We ran r²SCAN+rVV10 on a surface Ir atom (bonded to 9 Ir, and to C of the adsorbate; 0.1 Å above the adsorbate-free surface's top heavy atom; one of 3 alike) beside the adsorbed product of the step Pt(MeCp)Me3 → C9H15Pt* + H* (Pt(MeCp)Me3 dissociates at a C-H bond of the ring's methyl) on pristine iridium (111) substrate (areal coverage of 0.98 per square nanometer) (remark: the product may have lower forms) and found that its minimum Ir–Ir bond length is 2.70 Å, its longest Ir–Ir bond length is 2.77 Å and its surface–adsorbate Ir–C bond length is 2.12 Å.